Simulation summary

formula	symmetry	method	tin 5p occupation number per atom	band center ε_5p − E_F of occupied Sn states [eV]
CaIn6Sn2	#164	r²SCAN	2.7	-2.81